First-principles data

tetragonal GeO$_7$V$_2$ (#113)
functional: HSE06
computed least direct gap: 4.81 eV
computed band gap with spin-orbit coupling: 4.77 eV

monoclinic Ga$_6$Ge$_2$S$_{14}$Zn (#5)
functional: HSE06
computed least direct gap: 2.87 eV
computed band gap with spin-orbit coupling: 2.84 eV